DFT results

When EuZn (P4/mmm) is calculated with DFT-PBEsol, the mean density of states in a window of roughly ±0.4 eV centred on E_F is 2.667 states/eV per atom and the maximum spin magnetic moment on a single atom is 6.797 Bohr magnetons.
When neutral antisite Nb on the Sc sublattice (Nb_{Sc}) in ScNb2Rh9 (P4/mmm) (calculated in a cell of 48 atoms) is calculated with DFT (r2SCAN), the mean density of states in a window of roughly ±0.4 eV centred on E_F is 0.687 states/eV per atom.
When AgTlO2 (R-3m) is calculated with v2-sregTM, the mean density of states in a window of roughly ±0.4 eV centred on E_F is 0.264 states/eV per atom.
We ran hybrid DFT (HSE06) on PtBi2Se (R-3m) and found that its mean density of states in a window of roughly ±0.4 eV centred on E_F is 0.418 states/eV per atom.
We ran DFT (LDA) on Zr3N2 (C2/m) and found that its mean density of states in a window of roughly ±0.4 eV centred on E_F is 0.442 states/eV per atom.
We ran DFT (r2SCAN) on a neutral native Al interstitial (Al_{i}) in La2AgAl7 (P-4m2) (calculated in a cell of 30 atoms) and found that its mean density of states in a window of roughly ±0.4 eV centred on E_F is 0.413 states/eV per atom.
We ran DFT-PBEsol on Zn4SnGeSi2As8 (P1) and found that its mean density of states in a window of roughly ±0.4 eV centred on E_F is 0.119 states/eV per atom and its energy of mixing ΔE_mix (reference states: Zn2GeSiAs4 and Zn2SnSiAs4, both in space group P1) is 10.16 meV per atom.
We ran r²SCAN+D3(BJ)-ATM on a neutral In vacancy in La3InO3 (C2/m) (28-atom cell) (remark: doubtful) and found that its mean density of states in a window of roughly ±0.4 eV centred on E_F is 0.255 states/eV per atom.
When a Fe-on-In substitution (Fe_{In}) in rock-salt InP (Fm-3m) (12.5% Fe substitution) is calculated with DFT (r2SCAN), the mean density of states in a window of roughly ±0.4 eV centred on E_F is 0.509 states/eV per atom, the spin polarization near the Fermi level is -4.04 %, the net spin magnetisation per cell is 3.569 Bohr magnetons and the maximum spin magnetic moment on a single atom is 3.379 Bohr magnetons.
When a neutral vacancy on the La sublattice (V_{La}) (14-fold site) in La2O (P4/mmm) (calculated in a cell of 24 atoms) is calculated with DFT (r2SCAN), the mean density of states in a window of roughly ±0.4 eV centred on E_F is 0.877 states/eV per atom.
We ran MS-PBEl on SrRu2BGe2 (P4/mmm) and found that its mean density of states in a window of roughly ±0.4 eV centred on E_F is 0.373 states/eV per atom.
We ran DFT (r2SCAN) on VFe4Ga3 (I4/mmm) (remark: doubtful: it relaxed to a cell whose proportions differ from the given one's by over 8%) and found that its mean density of states in a window of roughly ±0.4 eV centred on E_F is 0.700 states/eV per atom, its spin polarization near the Fermi level is -49.21 % and its maximum spin magnetic moment on a single atom is 2.450 Bohr magnetons.